- Y5Ru4Ni (P4/mmm), (110) surface, 7.1 Å film: OFR2 DOS within ~0.2 eV of E$_F$ 1.151 states/eV per atom
- Zr$_3$In, (0001)-oriented film, about 10 Å thick, with Pb for the outermost In: v2-sregTM WF 4.19 eV
- ordered Sr$_{0.5}$Ca$_{1.5}$Zn (P4mm), (110)-oriented surface, 10.5 Å film: HISS WF 2.93 eV
- VO (P4/nmm), neutral vanadium-site vacancy (v$_{V}$), 32-atom cell, O-rich: DFT (r2SCAN) (remark: doubtful: the cells may be in different spin or electronic states, so their differences needn't come from the stated change) E$_{form}$ -10.84 eV